DFT results

According to PBEsol+DMFT, Mn_Al (next to 6 Al and 6 Ti) in HfGa2-type Al₂Ti (12.5% Mn) has a largest lasting moment of a d shell in the paramagnet of 2.018 μB and a largest instantaneous moment of a d shell of 2.706 μB.

At the PBEsol+DMFT level, Mo₂FeRbO₈ (space group P3̄) (remark: not the ground state) shows a largest lasting moment of a d shell in the paramagnet of 4.632 μB and a largest instantaneous moment of a d shell of 4.669 μB.

According to PBEsol+DMFT, VMo₃S₃Te₅ (space group P1) has a largest lasting moment of a d shell in the paramagnet of 0.386 μB and a largest instantaneous moment of a d shell of 1.885 μB.

At the PBEsol+DMFT level, Al₃Ni₂Sc (space group P6₃/mmc) shows a largest lasting moment of a d shell in the paramagnet of 0.029 μB and a largest instantaneous moment of a d shell of 0.949 μB.

According to PBEsol+DMFT, a (101̄0) slab of CoKCl₃ (about 12 Å thick (on the ordered crystal's own axes), with Cs for the outermost K) has a largest lasting moment of a d shell in the paramagnet of 2.848 μB and a largest instantaneous moment of a d shell of 2.876 μB.

At the PBEsol+DMFT level, AuNi₈ (space group I4/mmm) shows a largest lasting moment of a d shell in the paramagnet of 0.337 μB and a largest instantaneous moment of a d shell of 1.036 μB.

According to PBEsol+DMFT, Ti2FeCoSb2 (space group I-42d) has a largest lasting moment of a d shell in the paramagnet of 0.960 μB and a largest instantaneous moment of a d shell of 1.863 μB.

According to PBEsol+DMFT, a neutral W vacancy (site 2 of 3) in W3VS5Se3 (space group P3m1) (36-atom cell) has a largest lasting moment of a d shell in the paramagnet of 0.515 μB and a largest instantaneous moment of a d shell of 1.838 μB.

At the PBEsol+DMFT level, a (100) film of MnAl3 (about 9 Å thick, with In for the outermost Al) shows a largest lasting moment of a d shell in the paramagnet of 2.870 μB and a largest instantaneous moment of a d shell of 3.169 μB.

At the PBEsol+DMFT level, Vac_O⁰ (site 2 of 2) in Mn₂Ca₂O₂SSe (space group P1) (32-atom cell) shows a largest lasting moment of a d shell in the paramagnet of 4.831 μB and a largest instantaneous moment of a d shell of 4.849 μB.

At the PBEsol+DMFT level, Ti2Mo5 (space group R-3m) shows a largest lasting moment of a d shell in the paramagnet of 0.106 μB, a largest instantaneous moment of a d shell of 1.761 μB and a mass enhancement of the quasiparticles of 1.118.

At the PBEsol+DMFT level, MnIn₃Zn₂S₈ (space group R3̄m) shows a largest lasting moment of a d shell in the paramagnet of 3.980 μB and a largest instantaneous moment of a d shell of 4.102 μB.